Compound & Symmetry & System & Functional & Remark & Surface energy γ [J/m^2] \\
\hline
platinum nickel germanide (PtNiGe$_{2}$) & Pmn2$_{1}$, no. 31 & (100) face, 3.6 Å film & r2SCAN & - & 1.0 \\
Ga4AlP4As & R3m & (11-20) surface, 5.8 Å film & WC & doubtful: it includes the strain energy of another functional's geometry & 0.9 \\
(11$\bar{2}$0)-oriented Pt1 Se1 Te1 surface & P3m1, no. 156 & 5.9 Å film & PET-MAD-S 1.6 (machine-learned potential) & - & 0.8 \\
(11$\bar{2}$0)-oriented Hg2 Se1 Te1 surface & P3m1, no. 156 & 9.1 Å film & PBE & - & 0.1 \\
(001)-oriented Ge1 Si1 W1 surface & Cmcm, no. 63 & 9.2 Å film & LDA & - & 2.3 \\
AlGa5P6 & Cm & (010) surface, 17.5 Å film & SevenNet-0 (machine-learned potential) & - & 0.7 \\
(110)-oriented intermetallic NbCoPb surface & F$\bar{4}$3m, no. 216 & 4.2 Å film & MACE-MPA-0 (machine-learned potential) & - & 1.2 \\
(110)-oriented indium monoantimonide surface & - & 14.1 Å film & PBE+D3(BJ) & doubtful: it includes the strain energy of another functional's geometry & 0.5 \\
(11$\bar{2}$0)-oriented Ga1 In1 P1 Sb1 surface & P3m1, no. 156 & 8.5 Å film & SevenNet-0 (machine-learned potential) & - & 0.2 \\
(100)-oriented Mg1 S2 Se1 Zn2 surface & I$\bar{4}$m2, no. 119 & 4.0 Å film & PBE+D3(BJ) & doubtful: it includes the strain energy of another functional's geometry & 0.6 \\
(10$\bar{1}$0)-oriented intermetallic AuAg surface & R$\bar{3}$m, no. 166 & 4.2 Å film & revPBE & doubtful: it includes the strain energy of another functional's geometry & 0.6 \\
(0001)-oriented trilithium bismuthide surface & P6$_{3}$/mmc, no. 194 & 16.9 Å film & PBE & doubtful: it includes the strain energy of another functional's geometry & 0.3 \\